[r2SCAN] Ba1 Mg2 S3 [Immm]: root-mean-square displacement of Ba along one axis at 298 K = 0.110 Å, root-mean-square displacement of Mg along one axis at 298 K = 0.098 Å, root-mean-square displacement of S along one axis at 298 K = 0.097 Å
[HSE06+SOC] Cd1 Sn1 Te4 Tl2 [I-42m], CB electrons: S at carrier concentration 1e+18 cm⁻³ and T = 300 K = -456 uV/K, S at carrier concentration 1e+19 cm⁻³ and T = 300 K = -265 uV/K, S at carrier concentration 1e+20 cm⁻³ and T = 300 K = -112 uV/K, S at carrier concentration 1e+21 cm⁻³ and T = 300 K = -32 uV/K
[r2SCAN] Ca3Ni7B2 [R-3m]: ħω_max = 77 meV
[r²SCAN+SOC] Cu2CdSnTeSe3 [Cm], electrons (remark: The undoped crystal's own electrons and holes change the coefficient by 10 μV/K or more up to 10¹⁸ per cm³ at 300 K, up to 10¹⁹ at 600 K and up to 10¹⁹ at 900 K, and the second set's often at heavier doping and lower temperature too. Those values hang on the gap, and on giving electrons and holes the same relaxation time. r2SCAN usually makes a gap too narrow. HSE06 gives these bands a gap of 0.53 eV): peak relaxation-time-normalized power factor at 300 K = 2.5 ×10¹⁰ W/(m K² s), peak relaxation-time-normalized power factor at 600 K = 8.8 ×10¹⁰ W/(m K² s), peak relaxation-time-normalized power factor at 900 K = 17 ×10¹⁰ W/(m K² s)